Calculated properties

compound	symmetry	case	method	result	experiment
InSe	Pnnm	-	r2SCAN	density 5.797 g/cm³; mean distance to the nearest neighbour 2.647 Å; lattice constant a 4.875 Å; lattice constant b 11.02 Å; lattice constant c 4.135 Å; mean distance from the Se site to its 3 nearest neighbours 2.675 Å	InSe (phase not stated): density 5.55 g/cm³
TaN (tantalum mononitride)	Cmcm	-	r2SCAN	density 15.07 g/cm³; mean distance to the nearest neighbour 2.230 Å; lattice constant a 2.897 Å; lattice constant b 5.033 Å; lattice constant c 5.893 Å; mean distance from the Ta site to its 6 nearest neighbours 2.231 Å	TaN (hexagonal): density 14.35 g/cm³ (X-ray)
CoRh$_2$Pt	I-4m2	-	r2SCAN	density 14.00 g/cm³; mean distance to the nearest neighbour 2.673 Å; lattice constant a 3.819 Å; lattice constant c 7.479 Å; mean distance from the Co site to its 12 nearest neighbours 2.682 Å	-
Na$_2$Cu$_2$ZrO$_4$	C2/m	-	r2SCAN	density 4.684 g/cm³; mean distance to the nearest neighbour 1.936 Å; lattice constant a 11.67 Å; lattice constant b 3.303 Å; lattice constant c 8.350 Å; β of the conventional cell 133.7 °	-
Ru$_3$ZrSi$_2$	P-3m1	-	r2SCAN	density 8.939 g/cm³; mean distance to the nearest neighbour 2.548 Å; lattice constant a 4.272 Å; lattice constant c 5.296 Å; mean distance from Si to its 8 nearest neighbours 2.611 Å; mean distance from Zr to its 8 nearest neighbours 2.662 Å	-
Ag$_2$CuRu	I-4m2	-	r2SCAN	density 10.36 g/cm³; mean distance to the nearest neighbour 2.740 Å; lattice constant a 4.088 Å; lattice constant c 7.297 Å; mean distance from the Ru site to its 12 nearest neighbours 2.790 Å	-
cubic BaSnF₆	No. 225	biaxially strained by -0.8% in the (001) plane	r2SCAN	density 3.289 g/cm³; mean distance to the nearest neighbour 2.042 Å; shortest distance from Ba to its first shell of neighbours 2.557 Å; longest distance from Ba to its first shell of neighbours 2.594 Å; strain normal to the (001) plane 0.140 %	-
NaCs4NBr2	R-3m	-	r2SCAN	density 3.954 g/cm³; mean distance to the nearest neighbour 3.196 Å; lattice constant a 5.295 Å; lattice constant c 37.79 Å; mean distance from the Cs site to its first shell of neighbours 3.336 Å	-
Zr$_3$TiBi$_2$Sb$_2$	P3m1	-	r2SCAN	density 8.179 g/cm³; mean distance to the nearest neighbour 2.867 Å; lattice constant a 4.126 Å; lattice constant c 13.54 Å; mean distance from the Sb site to its 6 nearest neighbours 2.838 Å	-
HfTiN	Cmmm	-	r2SCAN	density 9.635 g/cm³; mean distance to the nearest neighbour 2.132 Å; mean distance from Ti to its 3 nearest neighbours 2.103 Å; mean distance from Hf to its 3 nearest neighbours 2.212 Å	-
AgScSe$_2$	R-3m	-	HSE06	density 4.833 g/cm³; mean distance to the nearest neighbour 2.532 Å; lattice constant a 3.967 Å; lattice constant c 23.51 Å; mean distance from the Sc site to its 6 nearest neighbours 2.708 Å	AgScSe2 (orthorhombic, AgErSe2 type, P212121): density 5.33 g/cm³ (X-ray density)
HfZn$_2$Sb	I-4m2	-	r2SCAN	density 9.834 g/cm³; mean distance to the nearest neighbour 2.818 Å; lattice constant a 3.985 Å; lattice constant c 9.167 Å; mean distance from the Hf site to its 12 nearest neighbours 2.964 Å	-
YZn$_2$Ge$_2$	P-3m1	-	r2SCAN	density 6.023 g/cm³; mean distance to the nearest neighbour 2.592 Å; lattice constant a 4.155 Å; lattice constant c 6.728 Å; mean distance from the Zn site to its 4 nearest neighbours 2.524 Å	-
CdZn$_3$S$_4$	Amm2	-	r2SCAN	density 4.328 g/cm³; mean distance to the nearest neighbour 2.358 Å; lattice constant a 3.884 Å; lattice constant b 7.803 Å; lattice constant c 11.06 Å; mean distance from the Cd site to its 4 nearest neighbours 2.492 Å	-
AlGa4As5	R3m	-	r2SCAN	density 4.961 g/cm³; mean distance to the nearest neighbour 2.454 Å; lattice constant a 4.009 Å; lattice constant c 49.09 Å; mean distance from the Al site to its 4 nearest neighbours 2.454 Å	-
PbBrCl	P21/m	-	r²SCAN+rVV10	density 5.820 g/cm³; mean distance to the nearest neighbour 2.947 Å; mean distance from Cl to its 3 nearest neighbours 2.992 Å	-